Calculated properties

[r2SCAN+U] Ba4MnSn3O12 (space group Im-3m): mean combined spin moment of each Mn atom and the polarization it induces = 3 μB
[r²SCAN] Nb2PdGa3 (space group P63/mmc, #194): ε′(633 nm) = 6.3, imaginary part of the dielectric constant at a wavelength of 633 nm = 23
[r2SCAN+rVV10 shifted to the HSE06 gap] N (space group R-3c, #167): threshold energy for direct absorption of 1 per micrometer = 9.81 eV, theoretical onset energy in excess of the band gap E_g = 0.18 eV, threshold energy for direct absorption of 10 per micrometer = 10.60 eV, absorption coefficient at 589 nm from direct transitions = 0.00 per μm, theoretical maximum power conversion efficiency of a 0.5 μm thick solar cell from direct absorption = 0.0 %
[r²SCAN] Sr2Zn7In (space group P-4m2, #115): modulus of elasticity in shear = 26.2 GPa, modulus of elasticity = 67.7 GPa, ν = 0.29, theoretical density = 5.94 g/cc, B = 54.6 GPa, Ranganathan–Ostoja-Starzewski anisotropy index = 0.68
[r²SCAN] tetragonal BaTiO3: energy separation ΔE to the next valence band = 0.25 eV
[HSE06] ZnMn2Cl6 (space group C2/c, #15): theoretical smallest direct gap = 4.99 eV
[r²SCAN] BaCu3Zn2 (space group P6/mmm, #191): barium 5d density of states at the Fermi energy per eV per barium atom = 0.99, copper 3d density of states at the Fermi energy per eV per copper atom = 0.083, zinc 3d density of states at the Fermi energy per eV per zinc atom = 0.013
[HSE06] YTa3Se6 (space group P6322, #182): theoretical band gap = 0.80 eV
[r²SCAN] C6H14AgClN2O4 (space group P21/m, #11): non-SOC r2SCAN band gap = 4.87 eV
[r2SCAN+rVV10 shifted to the HSE06 gap] K2MgBr2Cl2 (space group I4/mmm, #139): n_⊥c (λ = 589 nm) = 1.69, n_c(589 nm) = 1.71
[r2SCAN shifted to the HSE06 gap] Ga2CrPuO8 (space group Cmmm, #65): theoretical onset energy in excess of the band gap E_g = 0.56 eV, threshold energy for direct absorption of 10 per micrometer = 2.97 eV, absorption coefficient at 589 nm from direct transitions = 0.00 per μm, theoretical maximum power conversion efficiency of a 0.5 μm thick solar cell from direct absorption = 11.8 %
[r²SCAN] PtZn3 (space group Pmmn): mean atoms-in-molecules (AIM) basin volume for Pt = 20.4 Å3, mean atoms-in-molecules (AIM) basin volume for Zn = 11.9 Å3
[r²SCAN] Yb2MgIrO6 (space group R-3, #148): magnetisation μ_0M = 0.30 T, spin polarization at the Fermi level = -100 %
[r²SCAN] VCr3As4 (space group P2/m, #10): V/N = 16.8 Å^3/atom
[r2SCAN+U] RbMnHP3O10 (space group C2, #5): DOS effective mass m_d* of the conduction band = 1.5 m0, effective conduction band density of states (300 K) = 4.5e+19 cm^-3, energy difference from the first conduction band to the next with the same spin = 0.87 eV, separation between the spin-up and spin-down conduction band minima = 2.51 eV, valence-band hole effective mass = 4.5 m0, hole DOS effective mass = 2.6 m0
[r2SCAN+U] K3Ba2UO6 (space group C2/m, #12): nearest-neighbour U–O distance = 2.18 Å, nearest-neighbour Ba–O distance = 2.68 Å, nearest-neighbour K–O distance = 2.72 Å